Ag3Al in C2/c, No. 15, (001) surface plane, 4.7 Å slab by mBEEF → density of states N(E) averaged over approximately E_F ± 0.2 eV 0.417 states/eV per atom
Mg7Al in I4/mmm, No. 139 by r2SCAN (remark: doubtful) → density of states N(E) averaged over approximately E_F ± 0.4 eV 0.417 states/eV per atom
Hf2S2TeSe, two-dimensional crystal by HSE06 → ionisation energy 5.85 eV
Heusler Co2MnGa in Fm-3m, Mg substituting for Co, 1 in 16 by PBEsol → substitution energy 1.42 eV
YAuSi in P-6m2, neutral Si vacancy, 36-atom cell, from the pure elements by PBEsol (remark: doubtful: it relaxed to a cell whose proportions differ from the given one's by over 8%) → formation energy E_f 2.00 eV
UNi2P2 in I4/mmm, No. 139, (100) surface plane, 7.4 Å slab by PBEsol+SOC → net magnetization 0.37 μB per atom
Rb2NaNbOF5 in I4mm, neutral F vacancy (4-fold site), 30-atom cell by HSE06 (remark: doubtful: the average over energy may be far from the value at the Fermi level itself, and can even change the other way) → density of states N(E) averaged over approximately E_F ± 0.4 eV 0.200 states/eV per atom
NbMnFeAl in F-43m, No. 216, (110) surface plane, 6.2 Å slab by PBEsol+DMFT → calculated energy gap 0.00 eV
BaSr2AlO4F in I4/mcm, No. 140, substitutional Ge on the Al site (GeAl), site fraction 1/4 by LDA (remark: doubtful: the moment doesn't fit the electron count, so bands are partly filled on this k-mesh) → calculated largest gap near E_F 3.083 eV, calculated E_LUMO − E_HOMO 0.000 eV
Ag3O4 in P21/c, No. 14, (010) surface plane, 4.6 Å slab by vdW-DF-C09 → WF 6.59 eV
SrLa2HfO6 in R3, No. 146, substitutional P on the O site (PO) (next to 1 Hf, 2 La and 1 Sr), site fraction 1/18 by r2SCAN → calculated largest gap near E_F 1.727 eV, calculated E_LUMO − E_HOMO 0.878 eV
IrCo, (010) film, about 8 Å thick ({0001} on the underlying hexagonal axes), with Pt for the outermost Co by r2SCAN → density of states N(E) averaged over approximately E_F ± 0.2 eV 1.050 states/eV per atom, near-E_F spin polarization 10.33 %, maximum site-projected spin moment 1.997 Bohr magnetons
TaWB in P4/mbm, No. 127 by PET-OMat-S (machine-learned potential) → mean atomic volume 13.1 A^3/atom
RbSe3 in P-1, No. 2 by PBEsol (remark: doubtful: it relaxed to a cell whose proportions differ from the given one's by over 8%) → harmonic mean of the directional hole effective masses 1.419 m0
Cu2HgSiSe2Te2 in Aem2, No. 39 by TASK → optical transition energy (median) 4.075 eV
Au2PdSn in I-4m2, Ag substituting for Pd, 1 in 8 by r2SCAN (remark: doubtful) → density of states N(E) averaged over approximately E_F ± 0.4 eV 0.413 states/eV per atom